First-principles data

When a Be atom occupying a Ga lattice site in monoclinic gallium(III) oxide (charge 0, spin 1/2, on the Ga site with 4 O at a mean 1.84 Å, about Cs symmetry, nucleus: Ga with 4 O at 1.83 to 1.88 Å, 4.38 Å from the atom with the most spin) is calculated with r2SCAN on HSE06 geometries, the CQ(⁶⁹Ga) is 17.3 MHz and the spin-up minus spin-down electron count in the atom's Voronoi cell is 0.000 electrons.
When a Mn–Ge defect pair (Mn_{Ga}–Ge_{Ga}) in hexagonal gallium nitride (charge 0, spin 5/2, about C1 symmetry, nucleus: Ga with 4 N at 1.90 to 1.96 Å, 3.18 Å from the atom with the most spin) is calculated with HSE06, the CQ(⁶⁹Ga) is -12.3 MHz, the nuclear quadrupole coupling asymmetry η is 0.29, the spin-up minus spin-down electron count in the atom's Voronoi cell is 0.010 electrons, the local s-channel spin population (PAW-sphere projection) is 0.002 electrons, the local p-channel spin population (PAW-sphere projection) is 0.003 electrons and the Nd↑ − Nd↓ in the atom's PAW sphere is 0.003 electrons.